Crystal, Symmetry, Method, Remark, Magnetic moment [μB/atom]
chalcopyrite TlCuS2, I-42d, DFT (r2SCAN), -, 0.00
Mn6Co5In, Cmmm, DFT (r2SCAN), -, 2.31
Al7BN8, Cm, DFT (r2SCAN), -, 0.00
LaTe2 (lanthanum ditelluride), P-3m1, vdW-DF3-opt2, -, 0.00
BaNdEuNbO6, P-1, DFT (r2SCAN), 4f moments left out; the magnetic order is undecided, 0.00
Sb2S, P21/m, r²SCAN+D4, -, 0.00
P4O3S6, P21/m, r²SCAN+rVV10, -, 0.00
Ca8Bi5Te, I-4, r²SCAN+rVV10, -, 0.00
TaW5, Cmmm, DFT (r2SCAN), -, 0.00
usovite (Ba2CaMgAl2F14), -, DFT (r2SCAN), -, 0.00
YCu4Al8, I4/mmm, DFT (r2SCAN), -, 0.00
InHf4N3, P6_3/mmc, DFT (r2SCAN), -, 0.00
wurtz-stannite Ag2CdGeS4, -, HSE06+D3, -, 0.00
Sr3(BO3)As, P6_3/mmc, DFT (r2SCAN), -, 0.00
FeB-type lanthanum monosilicide, -, DFT (r2SCAN), -, 0.00
SmTaN2, Pnma, DFT (r2SCAN), 4f moments left out, 0.00
La5In2, C2/c, DFT (r2SCAN), -, 0.00
Y2Ni2Bi, Cmmm, DFT (r2SCAN), -, 0.00
Ca3Ni4Ga4, I-43m, DFT (r2SCAN), -, 0.00
Tl2SbSe, P4/mmm, r²SCAN+rVV10, -, 0.00
La2InSi2, Pbam, DFT (r2SCAN), -, 0.00
Ba2SnTe3, Pnma, r²SCAN+rVV10, -, 0.00
Pr2InGe2, P4/mbm, DFT (r2SCAN), 4f moments left out, 0.00
CaCu3Se3, R-3, DFT (r2SCAN), -, 0.00